At the optB88-vdW on rev-vdW-DF2 geometries level, an ordered monolayer of the phosphonic acid C10H6F17O3P (R-PO(OH)2 → RPO3* + H2, R = 1H,1H,2H,2H-perfluorodecyl) on (110) face of bare tungsten (2.36 molecules per nm², 1 per cell) (remark: not checked against measurements) shows a grafting energy per molecule from the vapour onto the ungrafted surface (favourable when negative) of -4.43 eV. According to optB88-vdW on rev-vdW-DF2 geometries, an ordered monolayer of the alkyne C14H26 (R-C≡CH → RCC* + ½ H2, R = dodecyl) on (100) face of bare copper (4.51 molecules per nm², 2 per cell) (remark: not checked against measurements) has a grafting energy per molecule from the vapour onto the ungrafted surface (favourable when negative) of -2.27 eV. According to BEEF-vdW on rev-vdW-DF2 geometries, an ordered monolayer of the sulfonic acid C4H10O3S (R-SO3H → RSO3* + H*, R = butyl, H* on a surface anion) on (-111) face of bare monoclinic HfO<sub>2</sub> (2.29 molecules per nm², 1 per cell) (remark: not checked against measurements) has a grafting energy per molecule from the vapour onto the ungrafted surface (favourable when negative) of -2.93 eV. According to rev-vdW-DF2, an ordered monolayer of the phosphonic acid C12H27O3P (R-PO(OH)2 → RPO3H* + ½ H2, R = dodecyl) on (110) face of bare molybdenum (4.09 molecules per nm², 2 per cell) (remark: not checked against measurements) has a grafting energy per molecule from the vapour onto the ungrafted surface (favourable when negative) of -3.65 eV, a reaction energy per unit area relative to the uncoated surface and gas-phase molecules (negative = favorable) of -14.9 eV/nm² and a substrate work function before coating of 4.83 eV. At the r²SCAN+rVV10 on rev-vdW-DF2 geometries level, an ordered monolayer of the silanetriol C11H26O4Si (O-H* + R-Si(OH)3 → O-Si(OH)2R* + H2O, R = 11-hydroxyundecyl) on α-quartz SiO<sub>2</sub>(0001) surface with a geminal silanol density of 9.7 nm⁻² (4.87 molecules per nm², 1 per cell) (remark: not checked against measurements; the silanes aren't cross-linked; includes a rearrangement of the surface) shows a grafting energy per molecule from the vapour onto the ungrafted surface (favourable when negative) of -1.43 eV. According to rev-vdW-DF2, an ordered monolayer of the phosphonic acid C12H11O3P (R-PO(OH)2 → RPO3H* + ½ H2, R = biphenyl-4-yl) on (0001) face of bare ruthenium (3.17 molecules per nm², 1 per cell) (remark: not checked against measurements) has a grafting energy per molecule from the vapour onto the ungrafted surface (favourable when negative) of -2.55 eV, a reaction energy per unit area relative to the uncoated surface and gas-phase molecules (negative = favorable) of -8.1 eV/nm² and a substrate work function before coating of 5.38 eV. According to BEEF-vdW on rev-vdW-DF2 geometries, an ordered monolayer of the phosphonic acid C11H25O3P (R-PO(OH)2 → RPO3H* + H*, R = undecyl, H* on a surface anion) on bare α-Al2O3(0001) (2.56 molecules per nm², 1 per cell) (remark: not checked against measurements; protons moved, so the layer isn't quite the equation's product; includes a rearrangement of the surface) has a grafting energy per molecule from the vapour onto the ungrafted surface (favourable when negative) of -4.59 eV. According to optB88-vdW on rev-vdW-DF2 geometries, an ordered monolayer of the amine C4H11N (R-NH2 → RNH2*, R = butyl) on (001) face of bare monoclinic WO<sub>3</sub> (3.69 molecules per nm², 2 per cell) (remark: not checked against measurements) has a grafting energy per molecule from the vapour onto the ungrafted surface (favourable when negative) of -2.01 eV.